First-principles data

La4Se3O4 in Amm2, -2.4% biaxial strain in the (010) plane; LDA (remark: doubtful); strain energy 12.44 meV per atom
CrMo2Rh6Pt3 in C2/m; r2SCAN; density 13.99 g cm⁻³; average nearest-neighbor distance ⟨dNN⟩ 2.689 Å; a 9.390 Å; lattice parameter b 5.483 Å; lattice parameter c 6.671 Å; lattice angle β of the conventional cell 90.85 °
Sc2BAlN4 in P3m1; DD-PBE0; calculated lowest direct band-gap energy E_dir 3.968 eV
TiZrCN in R3m; PBEsol; resistivity ρ at 300 K 14 uOhm cm
rhombohedral CsGeH3 in R3m, #160; PBEsol; hole effective mass (harmonic mean over directions) 0.379 m₀; Voigt–Reuss–Hill shear modulus 6.66 GPa; E_Hill 16.90 GPa; c11 20.19 GPa; c12 7.96 GPa
triclinic In2LuAlSe4S2 in P1, #1; LDA (remark: doubtful: it includes the strain energy of another functional's geometry); energy relative to the composition-weighted average of In2LuAlS6 and In2LuAlSe6 in their R3 forms 7.635 meV per atom
rhombohedral AuGeP in R3m, #160; BEEF-vdW; average electron effective mass 0.18 m₀
monoclinic Zr2PbGeS6Se2 in Cm, #8, at 4.5 GPa; rVV10; lowest Γ-point phonon frequency excluding acoustic modes (imaginary reported as negative) 42.07 cm-1